Simulation summary

DD-r²SCAN gives the point defect W$_{Ge}$ in rutile GeO$_{2}$ (ground-state configuration in each charge state) (remark: not checked against measurements) a lowest eigenvalue of the elastic dipole tensor in charge state +2, with the Fermi level at the VBM (positive for lattice expansion) of 6.0 eV, a P$_{2}$ (principal elastic dipole components ordered P$_{1}$ ≤ P$_{2}$ ≤ P$_{3}$, positive = expansive), q = +2, E$_{F}$ = E$_{VBM}$ of 13.7 eV and a largest principal elastic dipole component, q = +2, Fermi level referenced to and set at the VBM (positive sign for lattice dilation) of 17.0 eV.
HSE06 on r²SCAN geometries predicts that an O atom (bonded to 1 In and 3 Zn; to 1 In and 2 Zn without the defect; 3.37 Å from the defect) at interstitial H (charge +1; as a hydroxyl; nearest metals Zn at 2.4 Å, Zn at 2.6 Å, Zn at 2.6 Å, In at 2.7 Å and Zn at 2.8 Å) in a-InZnO (In:Zn = 1:2) (remark: such values missed their lab check; a learned potential made the glass) has a nuclear quadrupole coupling constant C_Q of ¹⁷O of -2.27 MHz.
r²SCAN ΔSCF on HSE06 geometries gives an O atom (bonded to 1 Si at 1.67 Å, 1 Zr at 2.03 Å and 1 Hf at 2.32 Å; 2.0 Å from the defect's centre; 0.1 Å into the amorphous SiO2 from the interface) at an O vacancy (charge 0; 0.3 Å into the orthorhombic Hf0.5Zr0.5O2 from the interface) in a stack of interface model of orthorhombic Hf$_{0.5}$Zr$_{0.5}$O$_{2}$(100) on a-SiO$_{2}$ (remark: atoms' shifts narrowly missed their lab check; one small model of the interface; the alloy is an ordered stand-in; includes this model's interface dipole) a core-level O 1s binding-energy shift (relative to the mean line inside the orthorhombic Hf0.5Zr0.5O2 without the defect) of 0.43 eV.
ωB97M-V//ωB97X-D3(BJ) gives the gas-phase dissociation Mo(O)Et⁻ → MoO⁻ + C2H5 (remark: not checked against measurements; a ground state's spin is unsure) a fragmentation energy at 0 K of 2.54 eV.
optB88-vdW//rev-vdW-DF2 gives CN adsorbed on Al-terminated θ-CuAl$_{2}$(001) (1.46 nm² of surface per periodic cell) (remark: not checked against measurements; the surface itself rearranges; at best metastable in rev-vdW-DF2; lies above a mixture of thinner and denser layers in rev-vdW-DF2; may be far too high, as forms that rebuild the surface were set aside) a mean energy of formation per adspecies at a surface density of 11.6 nm⁻², relative to CH$_{4}$(g), NH$_{3}$(g) and H$_{2}$(g) of 2.42 eV.
HSE predicts that V_O in TaN(001)/a-SiO$_{2}$/TaN(001) with 4.0 additional O/nm² (in the a-SiO$_{2}$ dielectric, 8.0 Å from the terminating plane of the electrode at interface 2, first shell of 2 Si, density per area 8.0×10¹³ cm⁻²) (remark: one site in one model; in the electrode's N vacancy, the O ends in a void beside the site; not checked against measurements) has an oxygen scavenging energy of this site, with the O ending as an interstitial in the electrode interior (negative = favorable) of 4.53 eV and an oxygen scavenging energy of this site, with the O filling an existing N vacancy of the electrode (negative = favorable) of 4.20 eV.
GGA-PBEsol gives the Al adatom on Al-terminated D023 Al3Zr(103) (ideal surface with the energetically preferred termination) (remark: not checked against measurements; this ideal face wouldn't be stable in equilibrium) an effective formation energy with chemical potentials set by the stoichiometric bulk crystal at 300 °C of 0.08 eV.
r²SCAN + transition-state theory predicts that H interstitial in amorphous In-Zn-O (In:Zn = 1:5) (150-atom supercell, sample 3) (remark: a learned potential made the glass; not checked against measurements) has a H/D diffusivity ratio, D$_{H}$/D$_{D}$, at 100 °C of 1.9, a H/D diffusivity ratio, D$_{H}$/D$_{D}$, at 200 °C of 1.7, a H/D diffusivity ratio, D$_{H}$/D$_{D}$, at 300 °C of 1.6 and a H/D diffusivity ratio, D$_{H}$/D$_{D}$, at 400 °C of 1.5.